1. Cu3PO4 in P-43m, no. 215: PBEsol+D3(BJ) atomic volume 10.9 Å³/atom
2. Sc2S2Se in R-3m, no. 166: HSE06+D3(BJ) atomic volume 21.3 Å³/atom
3. HfSeTe in I212121: HSE06 atomic volume 38.5 Å³/atom
4. K2AuCuSe2 in C2/m, no. 12: PET-OMAD-S+D3(BJ) (machine-learned potential) atomic volume 27.8 Å³/atom